Calculated properties

amorphous InGaZnO4 of low density (4.75 g/cm³), O atom (bonded to 1 Ga and 2 Zn; 3.91 Å from the defect) at interstitial H (charge -1; as a hydroxyl; nearest metals Zn at 2.6 Å, Zn at 2.6 Å, In at 2.7 Å, Ga at 2.8 Å and Ga at 3.1 Å) by r2SCAN (remark: such values missed their lab check; a learned potential made the glass; metals trap two of the electrons, and in HSE06 such forms are almost never as stable as charge +1) -> NQCC C_Q for ¹⁷O 4.41 MHz, quadrupole asymmetry parameter η 0.71